Simulation summary

Q: What does DFT-r2SCAN give for SrAgTe2 [P4/nmm]?
A: The density is 6.33 g/cm³, the energy above competing phases is 68 meV/atom, the cohesive energy is 3.29 eV/atom and the states at Fermi level is 0.11 per eV per atom.